DFT results

With r2SCAN+U, we obtain for LiCa2Mn2Si5O14(OH) [P-1] a largest spin moment within a sphere of 4.24 μB.

Calculations on K3Ca2USe6 [C2/m] with r2SCAN+rVV10 yield a largest spin moment within a sphere of 1.35 μB.

With r²SCAN, we obtain for Na3LiNp2S6 [C2/m] a largest spin moment within a sphere of 2.93 μB.

Calculations on Ba7Ir6O19 [C2/m] with r²SCAN yield a largest spin moment within a sphere of 0.28 μB.

With r2SCAN+U, we obtain for Sr2CrNpO6 [P-1] a largest spin moment within a sphere of 2.42 μB.

With r²SCAN, we obtain for Nb2V3Mn [P63/mmc] a largest spin moment within a sphere of 1.35 μB.

Calculations on Y4Fe2In5 [P2/m] with r²SCAN yield a largest spin moment within a sphere of 2.47 μB.

With r²SCAN, we obtain for Sc3CrGa3Ge2 [P-62m] a largest spin moment within a sphere of 2.88 μB.

Calculations on LaMnGaO5 [Pbam] with r2SCAN+U yield a largest spin moment within a sphere of 2.62 μB and a best other order less best altermagnet of -3.2 meV per magnetic atom.

Calculations on VRh4Ga3 [P4/mmm] with r²SCAN yield a largest spin moment within a sphere of 1.80 μB.

With r²SCAN, we obtain for MnV3S6 [P6322] a largest spin moment within a sphere of 4.11 μB and a best other order less best altermagnet of -16 meV per magnetic atom.

Calculations on Ta2Fe3Sn [P63/mmc] with r²SCAN yield a largest spin moment within a sphere of 2.50 μB and a best other order less best altermagnet of -240 meV per magnetic atom.